Calculated properties

## La2Pd5Ga3 in P-4m2
r²SCAN results
formation energy: -0.82 eV per atom

## Sr3Ga2O6 in R-3c
r²SCAN results
formation energy: -2.64 eV per atom

## Mn2Ir in P4/mmm
r²SCAN results
formation energy: -0.40 eV per atom

## BaSr2MgSi2O8 in P-3m1
r²SCAN results
formation energy: -3.27 eV per atom

## Ba2Au17 in R-3m
r²SCAN results
formation energy: -0.31 eV per atom

## ordered NaI0.5Cl0.5 in R-3m
r2SCAN+rVV10 results
formation energy: -1.77 eV per atom

## InZr3N2 in P63/mmc
r2SCAN+rVV10 results
formation energy: -1.50 eV per atom

## LiMgAlSe3 in Cm
r²SCAN results
formation energy: -1.31 eV per atom

## MgAl10O16 in R3m
r²SCAN results
formation energy: -3.27 eV per atom

## AgZn2InS4 in I-4
r2SCAN+rVV10 results
formation energy: -0.75 eV per atom

## La2NiO4 in P42/ncm
r2SCAN+U results
formation energy: -3.04 eV per atom

## LaBiOSe2 in P4/nmm
rev-vdW-DF2 results
formation energy: -1.80 eV per atom

## Au2CdBi in P-6m2
r²SCAN results
formation energy: -0.11 eV per atom

## LaRu2AsN in Cmcm
r²SCAN results
formation energy: -0.76 eV per atom

## Sr16Mn7SnMo8O48 in P-1
r2SCAN+U results
formation energy: -2.64 eV per atom

## defect chalcopyrite HgGa2Se4 in I-4
r2SCAN+rVV10 results
formation energy: -0.60 eV per atom

## PtCu2Zn in P4/mmm
r²SCAN results
formation energy: -0.33 eV per atom

## SmBiTe3 in R3m
r2SCAN+rVV10 results
formation energy: -0.95 eV per atom

## Mn3Co20B6 in Fm-3m
r²SCAN results
formation energy: -0.13 eV per atom

## NaAlTe2 in I-42d
r²SCAN results
formation energy: -0.84 eV per atom

## Ca17MgGa18Se18S27 in P3m1
vdW-DF-cx results
formation energy: -1.31 eV per atom

## Ag2HgS2 in C2/m
r2SCAN+rVV10 results
formation energy: -0.15 eV per atom

## CuBi in Pmma
r2SCAN+rVV10 results
formation energy: 0.08 eV per atom

## Mg40Zn7GeN32 in Imm2
r²SCAN results
formation energy: -0.67 eV per atom

## Ca2Pt7InAs3 in I-4m2
r²SCAN results
formation energy: -0.79 eV per atom

## Pb4Sn11VTe16 in Cm
r2SCAN+rVV10 results
formation energy: -0.33 eV per atom

## TiNb5C4 in C2/m
r²SCAN results
formation energy: -0.71 eV per atom

## Zr10Sn7 in P-31m
r²SCAN results
formation energy: -0.64 eV per atom

## LuNi2Ge2 in I4/mmm
r²SCAN results
formation energy: -0.65 eV per atom

## TiMoN2 in P-6m2
r²SCAN results
formation energy: -1.09 eV per atom

## Sb3Te2 in P-3m1
r²SCAN results
formation energy: -0.08 eV per atom

## η-carbide-type Mo3Co3N
r2SCANh results
formation energy: -0.09 eV per atom